{"formula": "cleavage of the Ge–Ge bond in the Ge cluster model GeH₂(GeH₃)-GeH₃ by aqueous OH⁻", "case": "direct reaction in 1 M etchant without forming an adduct, 4 extra explicit solvent waters", "xc": "LC-ωPBE-D3(BJ)/SMD//B3LYP-D4", "remark": "this method missed its lab check", "Gibbs free energy of the reactant complex relative to the separated reactants at 25 °C [kJ/mol]": 26.5, "TS1 Gibbs energy minus the sum of the isolated reactant Gibbs energies (Ge-O formation, Ge-Ge scission, T = 25 °C) [kJ/mol]": 105.1, "Gibbs free energy of the intermediate (bond cleaved, new group on the central atom) relative to the separated reactants at 25 °C [kJ/mol]": 103.4, "ΔG‡(TS2, H transfer) measured from the separated reactants at 25 °C [kJ/mol]": 117.6, "relative free energy of the product complex (PC) at 25 °C, with the sum of the isolated reactants set to zero [kJ/mol]": 35.2}
{"formula": "monoclinic HfO2", "sg": "P21/c", "case": "Se on O's site, charge -1, spin 1/2, on the O site with 3 Hf at a mean 2.08 Å, about C1 symmetry, nucleus: Se with 4 Hf at 2.45 to 2.96 Å and 3 O at 2.66 to 2.78 Å, part of the defect, 2.47 Å from the atom with the most spin", "xc": "DD-PBE0 on HSE06 geometries", "remark": "the isotropic part lacks core polarization", "isotropic ⁷⁷Se hyperfine coupling constant [MHz]": -21.0, "⁷⁷Se dipolar hyperfine constant T (A∥ = A_iso + 2T) [MHz]": -1.69}
{"formula": "reaction TaCp(CO)3* → TaCp(CO)2* + CO* on N-terminated ε-TaN(10-11)", "xc": "optB88-vdW//rev-vdW-DF2", "remark": "this method puts whole depositions too far uphill; a pose with a barely broken bond is lower", "ΔrE for separately adsorbed species [eV]": -0.37}
{"formula": "magnesium monoxide (MgO)", "case": "substitutional Pd on the Mg site, charge -1, spin 1/2, about D4h symmetry, nucleus: Mg with 6 O at 1.92 to 2.13 Å, 4.3 Å from the atom with the most spin, mean of 2 alike", "xc": "DD-PBE0 on HSE06 geometries", "remark": "the isotropic part lacks core polarization", "²⁵Mg Fermi contact term a_iso [MHz]": 0.45, "anisotropic ²⁵Mg hyperfine coupling constant b (A∥ = a + 2b) [MHz]": -0.03}
{"formula": "aluminium nitride (AlN)", "case": "substitutional Zr on the Al site neighboring substitutional Ca on the Al site, charge +1, spin 1/2, about C1 symmetry, nucleus: Zr with 4 N at 1.99 to 2.07 Å, part of the defect, 4.73 Å from the atom with the most spin", "xc": "HSE06", "remark": "the isotropic part lacks core polarization", "b(⁹¹Zr) (axial hf coupling, A∥ = a + 2b) [MHz]": -0.06}
{"formula": "hydroxylated α-Al₂O₃(0001) surface with 15.3 bridging OH groups per nm²", "case": "band of the bend of CH bonded to two C and Ru (mixed with the C-C stretch of CH bonded to two C and Ru; the 2nd highest in wavenumber of 5 such; 2 modes per cell) at the reacting site after the step O-H* + Ru(EtCp)2 → O-Ru(EtCp)* + EtCpH, cell area 1.4 nm²", "xc": "rev-vdW-DF2", "remark": "such values missed their lab check in r2SCAN+rVV10; the product may have lower forms", "intensity-weighted ⟨ν̃_harm⟩ [cm⁻¹]": 1185}
{"formula": "reaction Rh(EtCp)(CO)2* → Rh(EtCp)(CO)* + CO* on Rh(111) precovered with 7.6 CO per nm²", "case": "surface cell area 1.57 nm²", "xc": "harmonic transition-state theory on RPBE//rev-vdW-DF2", "remark": "may be too fast, as any rise to the separated fragments isn't counted", "log10 of the rate constant of the forward reaction in s⁻¹ at 200 °C": 11.9, "log10 of the rate constant of the forward reaction in s⁻¹ at 300 °C": 12.1, "log10 of the rate constant of the forward reaction in s⁻¹ at 400 °C": 12.2}
{"formula": "clean (101̄0) facet of GaN", "case": "ordered monolayer of the thiol C11H24OS (R-SH → RS* + H*, R = 11-hydroxyundecyl, H* on a surface anion), 3.04 molecules/nm², 1 per cell", "xc": "optB88-vdW on rev-vdW-DF2 geometries", "remark": "this kind of calculation missed its lab check; such changes were mostly too negative", "WF shift vs. uncoated substrate (flat-band vacuum-level step) [eV]": -0.55}